Simulation summary

RPBE ΔSCF on r²SCAN+rVV10 geometries gives a C atom (in C4H10Al; bonded to 2 H, C and Al, and to Mo of the surface) of reacted AlEt3 (split into C4H10Al (on Mo) and C2H5 (on Mo)) on bare (110)-oriented molybdenum surface (coverage 0.89 per nm²) (remark: its lab check passed, but had no case like this; other products may be lower) a C 1s core-electron binding energy (CEBE) from E<sub>F</sub> on a scale anchored to one measured line of 283.68 eV.

ωB97M-V//ωB97X-D3(BJ) predicts that gaseous MeSH (name: methanethiol) has a vertical ionization potential of 9.42 eV and an adiabatic ionization potential of 9.34 eV.

DFT-r2SCAN gives an O atom (bonded to 3 In and 1 Zn; 3.36 Å from the defect) at interstitial H (charge -1; as a hydroxyl; nearest metals In at 2.6 Å, Ga at 2.7 Å, In at 2.7 Å, In at 3.1 Å and Zn at 3.2 Å) in amorphous oxide with a metal composition of In:Ga:Zn = 10:1:1 (remark: not checked against measurements; a learned potential made the glass; metals trap two of the electrons, and in HSE06 such forms are almost never as stable as charge +1; includes a lasting rearrangement of the glass; without the cell's charged background, about 0.2 eV higher per unit of positive charge; with the core hole its sign may differ) an O 1s XPS binding energy shift (initial-state approximation) referenced to the mean of all O sites in the defect-free film of -0.23 eV and an initial-state O 1s core-level shift (CLS) from the same atom's binding energy in the pristine structure of -0.37 eV.

HSE06 (relaxed in HSE06) predicts that a V_O+2H complex in a-InGaO (In:Ga = 3:1) (mean over sites) (remark: a learned potential made the glass; not checked against measurements; in r2SCAN it would probably ionise first at some sites; a larger cell would probably lower r2SCAN's barrier at most sites) has a lowest one-step barrier height ΔE‡ from a pair of M–H species to M–H plus hydroxyl (q = 0) of 1.18 eV.

rev-vdW-DF2 predicts that the reaction SiH2CH2CHCH2* → CH2CHCH2* + SiH2* on Si-terminated PtSi(011) (axes b < a < c) has a d(C–Si) at the transition state for the bond being cleaved of 2.32 Å, a magnitude of the TS imaginary frequency with the slab atoms held fixed of 104 cm^-1, a net adsorbate charge at the transition state from Bader analysis of 0.08 e and a zero-point vibrational energy correction to the forward reaction barrier of -0.03 eV.

transition-state theory on rev-vdW-DF2//r²SCAN+rVV10 (no better than guessing on published processes) predicts that the initial uptake of tricarbonyl(cycloheptatriene)molybdenum after the inhibitor acetic acid (100 Pa; a full layer wherever it stays) on adsorbate-free TiN(100) paired with non-crystalline Al<sub>2</sub>O<sub>3</sub> bearing 7.2 OH per square nanometre (precursor at 10 Pa) (remark: this method missed its lab check on sticking probabilities; first steps on ideal surfaces, not a film's selectivity; one patch of a glass that a learned potential made; the slab has a lower form; this approach missed its lab check on selectivity; uptake on Al2O3 is rough; uptake on TiN(100) may be too low) has a log₁₀ of the uptake selectivity ratio, TiN(100) over Al<sub>2</sub>O<sub>3</sub>, at 150 °C of -31.6, a log₁₀ of the uptake selectivity ratio, TiN(100) over Al<sub>2</sub>O<sub>3</sub>, at 250 °C of -26.1 and a log₁₀ of the uptake selectivity ratio, TiN(100) over Al<sub>2</sub>O<sub>3</sub>, at 350 °C of -22.3.

DFT-r2SCAN gives polar orthorhombic (Pca21) HfO2 with Ca on 3.12% of the cation sites and compensating vacancies on 1.56% of the O sites ((111) film at -3% biaxial strain, one quasi-random Hf31CaO63 cell, single domain, axis 1 the long one and 3 along the polarization as counted from fluorite) (remark: not checked against measurements) a piezoelectric strain coefficient d<sub>33</sub>,f of a clamped thin film, normal to the film plane of -4.46 pm/V.

RPBE//rev-vdW-DF2 predicts that the formation of 2 CH<sub>3</sub>* from adsorbed C<sub>2</sub>H<sub>6</sub> on the Si-terminated (011) facet of IrSi (axis lengths c > a > b) has an apparent activation energy relative to the gas-phase reactant of 2.26 eV.

LC-ωPBE-D3(BJ)/SMD//B3LYP-D4 predicts that the aqueous cleavage of the Si-Si bond of Si(OSiH3)(SiH3)(OH)-SiH3 (a cluster model of silicon with oxygen) by HF (3 further explicit waters, etchant at 1 mol/L, an alternative to the lowest path found, associative path) (remark: this method missed its lab check) has a maximum Gibbs energy rise from the reactants or any minimum to a later transition state at 25 °C of 90.9 kJ/mol.

optB88-vdW//r²SCAN+rVV10 predicts that the reaction Ru(chd)(CO)3 → Ru(chd)(CO)2* + CO* (Ru(chd)(CO)3 = tricarbonyl(1,3-cyclohexadiene)ruthenium) at a full inhibitor layer of acetic acid (bound by AcOH → C2H3O2* + ½ H2; 5.6 per nm²), less one molecule per cell, on bare TiN(100) (1.78 nm² cell) (remark: not checked against measurements; from a constrained structure, not a true saddle) has a saddle-point energy relative to the isolated reactants of 0.08 eV, a ΔE‡ (from the adsorbed state) of 1.48 eV and a transition-state energy difference between the inhibited and uninhibited surfaces (inhibited − uninhibited, each at its best site) of 0.82 eV.

RPBE ΔSCF on r²SCAN+rVV10 geometries gives a C atom (in C6H18N3Sn; bonded to 3 H and N; C-N 1.41 Å) of reacted Sn(NMe2)4 (split into C6H18N3Sn (on Ru) and C2H6N (on Ru)) on (0001) face of ruthenium with 25% of its hcp hollows filled by oxygen in a 2×2 superstructure (coverage 0.99 per nm²) (remark: its lab check passed, but had no case like this; other products may be lower) a C 1s core-electron binding energy (CEBE) from E<sub>F</sub> on a scale anchored to one measured line of 285.00 eV.

PBEsol ΔSCF on r²SCAN geometries predicts that the complex formed by an O vacancy and a Mg dopant on a Ga site in beta-Ga<sub>2</sub>O<sub>3</sub> in C2/m (charge -1, on the O site with 3 Ga at 1.84 to 1.94 Å and the Ga site with 6 O at 1.94 to 2.07 Å, atom: Ga with 3 O at 1.88 to 1.94 Å and 1 Ga at 2.50 Å, 1.6 Å from the defect) (remark: such values missed their lab check, which had only other elements) has a Ga 2p core-level shift relative to the same site in the perfect crystal of -0.63 eV and a Ga 2p BE shift referenced to the mean over Ga sites in the pristine host of -0.56 eV.

PBE0-D3(BJ)//ωB97X-D3(BJ) gives the gas-phase DEA channel GaH(OH) + e⁻ → GaH + OH⁻ (remark: not checked against measurements) a reaction threshold energy from thermochemistry at 0 K of 1.33 eV.

r²SCAN+rVV10 on rescaled rev-vdW-DF2 geometries predicts that P in place of one Rh atom 4.3 Å below the Al/Rh-terminated RhAl(110) surface (remark: the same calculation in rev-vdW-DF2 missed its lab check on pure metals) has a ΔE<sub>sub</sub> (P from PH<sub>3</sub>(g) − 3/2 H<sub>2</sub>(g), Rh to Rh(s)) of 3.73 eV.

r²SCAN+rVV10 predicts that a surface Hf atom (bonded to 3 F and 4 O; 2.7 Å below the surface's top heavy atom; one of 3 alike) of fluorinated monoclinic HfO<sub>2</sub>(-111) with a surface F density of 18.3 × 10¹⁴ cm⁻² (remark: the surface is metastable, as it has a lower form) has a shortest Hf–F bond length of 2.01 Å, a maximum bond distance r<sub>max</sub>(Hf–F) of 2.18 Å, a shortest Hf–O bond length of 2.06 Å and a maximum bond distance r<sub>max</sub>(Hf–O) of 2.12 Å.

transition-state theory with Eckart tunneling on ωB97M-V//ωB97X-D3(BJ) predicts that the gas-phase ligand exchange MoO2I2 + Zn(C2H5)2 → MoO2(C2H5)I + Zn(C2H5)I (remark: not checked against measurements) has a log₁₀ reaction probability per collision (100 °C, high-pressure limit) of -7.7, a log₁₀ reaction probability per collision (200 °C, high-pressure limit) of -7.5, a log₁₀ reaction probability per collision (300 °C, high-pressure limit) of -7.4 and a log₁₀ reaction probability per collision (400 °C, high-pressure limit) of -7.3.

DFT-r2SCAN predicts that interstitial H next to interstitial N in 4H-SiC in P63mc (4H polytype, charge 0, Cs symmetry, local vibrational mode: the 4th highest of 8, a bend or wag of H across its bond to C) has a change in harmonic vibrational frequency when carbon-13 replaces one carbon-12 atom 1.09 Å from the defect's hydrogen of -7.0 cm^-1.

LDA on r²SCAN+rVV10 geometries gives a shorted capacitor of tetragonal (P4mm) BaTiO3 (001) between Pt(001) electrodes (17 cation planes thick, ending in BaO, at -3% biaxial strain, fcc Pt strained to fit the film, single domain) (remark: not checked against measurements; an interface reacted) an out-of-plane E-field in the film (negative if depolarizing) of 0.7 MV/cm.

r²SCAN+rVV10 gives Sc-doped tetragonal (P42/nmc) Hf<sub>0.25</sub>Zr<sub>0.75</sub>O<sub>2</sub> with Sc on 6.25% of cation sites and compensating vacancies on 1.56% of O sites (stress-free, one quasi-random Zr23Hf7Sc2O63 cell) a crystal volume per cation-sublattice site of 33.23 Å³.

DFT-r2SCAN predicts that Al-site Mn at the [1-10] symmetric tilt Σ3 (111) grain boundary in CsCl-type RuAl (most stable site, one solute atom per 0.62 nm²) has a shortest Mn-Ru distance from the solute of 2.54 Å, a shortest Mn-Al distance from the solute of 3.06 Å, a Bader charge on the Mn solute atom of 0.72 e, a Hirshfeld magnetic moment of the manganese solute of 3.21 μB and a Voronoi volume of the Mn solute of 14.4 Å³.

DFT-r2SCAN predicts that polar orthorhombic (Pca21) ZrO2 with Ta on 12.5% of the cation sites and N on 6.25% of the anion sites (stress-free, one quasi-random Zr28Ta4O60N4 cell) has a mean static k value at fixed strain of 27.3, an ε<sub>aa</sub>(0) at fixed strain, a being the long axis of 22.6, a κ along b (static, fixed strain) of 28.7 and a clamped static relative permittivity along the polar axis c of 30.7.

transition-state theory with Eckart tunneling on r²SCAN-D4//ωB97X-D3(BJ) predicts that the gas-phase protolysis SiH2Cl2 + H2O2 → SiHCl2OOH + H2 (remark: the same calculation in ωB97M-V missed its lab check on rates) has a log10 rate constant (cm3 molecule-1 s-1, 100 °C, high-P limit) of -29.1, a log10 rate constant (cm3 molecule-1 s-1, 200 °C, high-P limit) of -26.1, a log10 rate constant (cm3 molecule-1 s-1, 300 °C, high-P limit) of -24.0 and a log10 rate constant (cm3 molecule-1 s-1, 400 °C, high-P limit) of -22.5.

rev-vdW-DF2 gives SiF<sub>2</sub> on Ni/Si-terminated NiSi(111) (remark: this method missed its lab check on binding energies; some starts fell apart, so it may be short-lived) a harmonic free energy of adsorption at 10 Pa and 200 °C of -0.79 eV, a harmonic free energy of adsorption at 10 Pa and 300 °C of -0.53 eV and a harmonic free energy of adsorption at 10 Pa and 400 °C of -0.28 eV.

binary-encounter-Bethe (BEB) theory on Hartree-Fock orbitals with an ωB97M-V threshold predicts that gaseous Mo(NCMe)2 (name: bis(acetonitrile)molybdenum) (remark: not checked against measurements; Hartree-Fock's electronic state may differ from DFT's) has a maximum total EI cross section of 20.9 Å² and a peak position of the electron-impact ionization cross section of 61 eV.